TaN (P-6m2), H trapped at a vacancy of Ta / r2SCAN+rVV10 on rescaled r2SCAN geometries (remark: not checked against measurements) / common logarithm of the vacancy content per matrix atom that puts half of the H in H–vacancy complexes at 100 °C -19.1 / common logarithm of the vacancy content per matrix atom that puts half of the H in H–vacancy complexes at 400 °C -10.9 / common logarithm of the vacancy content per matrix atom that puts half of the H in H–vacancy complexes at 800 °C -7.1
ZrB2 (P6/mmm), H trapped at a vacancy of Zr / r²SCAN (remark: not checked against measurements) / common logarithm of the vacancy content per matrix atom that puts half of the H in H–vacancy complexes at 100 °C -17.3 / common logarithm of the vacancy content per matrix atom that puts half of the H in H–vacancy complexes at 400 °C -10.1 / common logarithm of the vacancy content per matrix atom that puts half of the H in H–vacancy complexes at 800 °C -6.7